## Li$_{4}$Ni$_{5}$O$_{12}$ (space group C2/c)
r²SCAN+U results
B$_{0}$: 132 GPa

## NaNbS$_{6}$ (space group Cc)
r²SCAN+rVV10 results
B$_{0}$: 24 GPa

## MoCoAl (space group F$\bar{4}$3m)
r2SCAN results
B$_{0}$: 193 GPa

## LaCoSi3 (space group C2/m)
r2SCAN results
B$_{0}$: 116 GPa